Computed values

crystal, system, functional, remark, result
gas-phase dissociative ionization e⁻ + Mo(PhEt) → Mo⁺ + PhEt + 2 e⁻, PhEt: ethylbenzene, ωB97M-V//ωB97X-D3(BJ), not checked against measurements, thermochemical threshold Eth(0 K) 8.14 eV
NH2⁺ formation from gas-phase H2NO (e⁻ + H2NO → NH2⁺ + O + 2e⁻), -, ωB97M-V//ωB97X-D3(BJ), not checked against measurements, thermochemical threshold Eth(0 K) 15.02 eV
pristine Ru(10-10), "H2 adsorbed, 0.92 nm² surface unit cell", transition-state theory on r2SCAN+rVV10, r2SCAN+rVV10's magnetism here may be an artefact; the adsorbed molecule has a nearly broken bond, "Ea(molecular desorption, 250 °C) in the Arrhenius rate law 0.69 eV; log10 of the desorption prefactor of the molecularly adsorbed species in s⁻¹ at 250 °C 14.5; 150 °C rate constant for desorption as the intact molecule, as log10(k/s⁻¹) 6.3; 250 °C rate constant for desorption as the intact molecule, as log10(k/s⁻¹) 7.9; 350 °C rate constant for desorption as the intact molecule, as log10(k/s⁻¹) 9.0; 450 °C rate constant for desorption as the intact molecule, as log10(k/s⁻¹) 9.7"
splitting of surface-bound C2H5 into surface-bound CH3CH and one hydrogen adatom on the (001) face of beta-Mo2N terminated by molybdenum and nitrogen, -, RPBE//rev-vdW-DF2, not checked against measurements, ΔEr (each adsorbed species calculated separately) 0.16 eV
the aqueous cleavage of the Si-Ge bond of SiH2(GeH3)-GeH3 (a cluster model of SiGe) by water (helped by HF), "3 further explicit waters, etchant at 1 mol/L, direct path with no adduct", ωB97M-V/C-PCM//B3LYP-D4, this method missed its lab check; ωB97M-V's barriers for Ge and SiGe are far above those from measured etch rates, Gibbs free energy barrier at 25 °C (largest rise from the reactants or any preceding minimum) 136.2 kJ mol⁻¹; common logarithm of the transition-state theory (TST) rate per bond per second in 1 molar etchant at 25 °C -11.1
"loss of one H atom from adsorbed CHC to the Co/Si-terminated CoSi(100) surface, leaving C2* and H*", -, r2SCAN+rVV10//rev-vdW-DF2, not checked against measurements; the slab's lower magnetic state isn't used, ΔEr (each adsorbed species calculated separately) 0.34 eV
SiH4 adsorbed on Si(111)-(1×1)-F with monolayer F termination of the top Si atoms, "non-dissociative adsorption, θ = 0.87 nm⁻²", r2SCAN+rVV10, an idealized termination, "Q_Bader(adsorbate), net 0.02 e; vacuum level shift ΔE_vac due to adsorption -0.02 eV"
amorphous TiO2 with 4.1×10¹⁴ OH/cm², "reaction O-H* + MoO2Cl2 → O-MoO2Cl* + HCl at a full inhibitor layer of butanethiol (bound by BuSH + OH* → C4H9S* + H2O; 2.7 per nm²), in-plane cell area 1.46 nm², pressure of the gas 10 Pa", transition-state theory on r2SCAN+rVV10, not checked against measurements; an unconfirmed saddle; one patch of a glass that a learned potential made; with estimated vibrations, "Arrhenius Ea of the reaction from the adsorbed state at 400 °C 0.72 eV; log₁₀ of the Arrhenius prefactor for the surface reaction starting from the adsorbed state, in s⁻¹, at 400 °C 13.2; decadic logarithm of the rate coefficient in s⁻¹ for reaction out of the adsorbed state at 400 °C 7.8; log10(k_rev/s⁻¹) at 400 °C 12.7; log10 of the probability of reaction per gas-surface collision at 400 °C -0.5"